Simulation summary

Bi migration along the Σ9 (221)[1-10] symmetrical tilt grain boundary in fcc Cu by RPBE (remark: the same calculation in r2SCAN missed its lab check) -> energy of the substitutional Bi above the most stable state of Bi there 0.44 eV, energy of the pair of substitutional Bi and a vacancy on Cu sites above the most stable state of Bi there 0.00 eV, energy of the Bi interstitial or interstitialcy above the most stable state of Bi there 1.01 eV